crystal, system, theory, remark, minimum interatomic distance between H of the adsorbed molecule and Sn of the substrate surface [Å], sum of the Bader net atomic charges over the adsorbed molecule [e]
"hydroxylated rutile SnO2(110), with 4.7 terminal OH and 4.7 bridging OH per nm²", "bis(cyclopentadienyl)ruthenium adsorbed, 1.29 nm² cell", r2SCAN+rVV10, an electron probably moves on adsorption; sensitive to the slab's thickness, 3.24, 0.09